Calculated properties

Crystal & Space group & System & measured & Method & Remark & Result \\
\hline
CuGaS2 & R-3m & - & CuGaS2 (chalcopyrite, I-42d): band gap = 2.5 eV (298 K) & rMGGAC & - & calculated E_gap 1.39 eV \\
HfV3N2 & Amm2 & constrained to the HfZr3N2 lattice & - & PBEsol+DMFT & - & largest lasting magnetic moment of any d shell in the paramagnetic regime 1.586 μB; largest instantaneous d-shell moment m_inst 2.486 μB; quasiparticle mass enhancement 2.423 \\
RuNi2Zn3 & P4/mmm & - & - & HISS & - & calculated E_gap 0.00 eV \\
SnSi3 & Cm & - & - & r2SCAN & - & average volume per atom 23.4 Å3/atom \\
GaAlS2Se & Cm & +1% biaxial strain parallel to (100) & - & PET-OMAD-S (machine-learned potential) & without LO-TO splitting & highest optical phonon frequency at Γ 480 cm⁻¹ \\
LuNi2Ge2 & Fmmm & - & - & PBEsol & - & a-axis lattice constant 5.616 Å; length of lattice vector b 5.600 Å; unit cell dimension c 9.662 Å; crystallographic density Dx 9.566 g/cm³; ⟨dNN⟩ 2.462 Å; average distance between Ni and its 4 nearest neighbours 2.314 Å \\
ordered Ca2PI0.5Br0.5 & P2/m & - & - & HSE06 & - & average volume per atom 28.7 Å3/atom \\
MoPd6Al & P4/mmm & - & - & HISS & - & net spin moment 0.24 μB/atom \\